Simulation summary

WC gives ordered Mg0.5Zn0.5O (R-3m) (remark: doubtful: it includes the strain energy of another functional's geometry) an energy of formation of -2.07 eV per atom. PBE gives Ba2O6TaZr (P4/mmm) (+2% strain applied along the [100] axis) a density of states within about 0.2 eV of the Fermi level of 0.203 states/eV per atom, an energy relative to the unstrained cell of 4.296 meV/atom and a uniaxial stress, positive in tension of 4.780 GPa. PBE gives B2 NiTi (Pm-3m) a density of states within about 0.2 eV of the Fermi level of 1.422 states/eV per atom and a mean Fermi velocity of 3.324 10⁵ m/s. MACE-MPA-0 (machine-learned potential) gives AgTaO3 (Cmcm) (remark: doubtful: it relaxed to a cell whose proportions differ from the given one's by over 8%) an energy of formation of -2.07 eV per atom. r²SCAN gives cubic perovskite cadmium zirconate a lowest optical phonon at the zone centre (negative if imaginary) of -224.5 cm⁻¹. GLLB-SC gives B3Ga2N3P2 (Cm) (pressure: 5 GPa) a computed band gap of 1.83 eV. PBE gives Fe2CoPd (P4/mmm) a net moment of 1.90 μB per atom. PBE0 gives 2H-copper aluminum dioxide a computed band gap of 4.09 eV. LDA gives NbSnS3Se (P3m1) (remark: doubtful: it includes the strain energy of another functional's geometry) an energy of formation of -0.64 eV per atom. LDA (VWN) gives ZrS2 (zirconium disulphide) (Fm-3m) (remark: doubtful) a density of states within about 0.2 eV of the Fermi level of 0.223 states/eV per atom. PBEsol gives As2Nb3P2Ta (Cm) a volume of 16.3 Å³ per atom. SevenNet-0 (machine-learned potential) gives AlGaIn2O6 (Cm) (remark: without LO-TO splitting) a top optical phonon of 720 cm⁻¹. LDA predicts that Hg2PbSeTe2 (Imm2) (remark: doubtful) has a mean electron mass of 0.21 electron masses. optB88-vdW gives Ga5P4As (Imm2) a hole mass (harmonic mean over directions) of 0.164 m_e. PBEsol predicts that HgPt3 (Pm-3m) ((111) in-plane biaxial strain of +0.8%) has a density of states within about 0.2 eV of the Fermi level of 0.988 states/eV per atom, a mean Fermi velocity of 3.846 10⁵ m/s, an energy relative to the unstrained cell of 1.188 meV/atom and a mean in-plane stress, positive in tension of 1.532 GPa. PBEsol gives MgNbO6Ta (P4_2nm) ((001) in-plane biaxial strain of +2.25%) an energy relative to the unstrained cell of 10.68 meV/atom and a mean in-plane stress, positive in tension of 6.858 GPa. PBEsol predicts that BaO6PbZr2 (Amm2) ((001) in-plane biaxial strain of +4.5%) has a longest distance from Zr to its first shell of neighbours of 2.185 Å and a strain normal to the (001) plane of -3.325 %. GLLB-SC gives PbTiO3 (lead(II) titanate) (Pm-3m) a computed band gap of 2.98 eV. PBEsol predicts that ordered Ga0.25Al0.75As (Amm2) has a longest distance from As to its first shell of neighbours of 2.460 Å. PBE+D3 gives Al4SSeTe2 (P3m1) a volume of 27.4 Å³ per atom. PBE predicts that CrO6W (P4/mmm) (lattice fixed to that of WMoO6) (remark: doubtful) has a spin polarisation near the Fermi level of -46.75 %. PET-OMat-S (machine-learned potential) predicts that B2CoFe (Amm2) has a volume of 7.9 Å³ per atom. PBE predicts that As2BaCo2 (I4/mmm) ((001) in-plane biaxial strain of +1.5%) has a net moment of 0.15 μB per atom. PBE gives CoNiSi4 (C2/m) (-4.5% biaxial strain in the (010) plane) a density of states within about 0.4 eV of the Fermi level of 0.202 states/eV per atom and a mean in-plane stress, positive in tension of -17.84 GPa.